crystal	space group	case	method	remark	result
TiSe	Cmme	-	PBEsol+DMFT	-	largest long-lived d-shell local moment in the paramagnetic state 0.181 Bohr magnetons; maximum equal-time d-shell moment 1.597 Bohr magnetons; mass enhancement factor 1.228
La$_2$FeAlO$_6$	C2/m	Ge$_{\mathrm{Al}}$, 1 in 4	PBEsol+DMFT	not the ground state	largest long-lived d-shell local moment in the paramagnetic state 4.718 Bohr magnetons; maximum equal-time d-shell moment 4.745 Bohr magnetons